Calculated properties

PBEsol on HSE06 geometries gives antisite B on the N sublattice in h-boron nitride (at the measured lattice, charge +1, spin 1/2, about C1 symmetry, nucleus: B with 3 B at 1.69 to 1.83 Å and 1 N at 1.77 Å, part of the defect and with the most spin) (remark: the state is in doubt) an isotropic ¹¹B hyperfine coupling a of 14.0 MHz, an axial ¹¹B hyperfine coupling b (A∥ = a + 2b) of 30.2 MHz, a quadrupole coupling eQVzz/h of ¹¹B of -3.27 MHz and a net spin on the atom (in its Voronoi cell) of 0.359 electrons.